rev-vdW-DF2 predicts that Hf(HN(CH3)2)N adsorbed on Hf/N-terminated HfN(100) (remark: the program warned about an electronic state) has a shortest interfacial Hf–N bond, adsorbate Hf to surface N of 2.17 angstrom, a d_min(Hf_ads-Hf_surf) of 2.99 angstrom, a shortest interfacial N–Hf bond, adsorbate N to surface Hf of 2.00 angstrom, a max. Hf-N bond length (adsorbate) of 2.38 angstrom and an adsorbate C–N bond length of 1.48 angstrom.
rev-vdW-DF2 predicts that Hf(OEt)4 adsorbed on TiN(111), with a full layer of NH in the places of the next N (coverage 0.68 per nm², intact) (remark: an idealized termination) has a closest bonding distance of adsorbate Hf to surface N of 2.40 angstrom.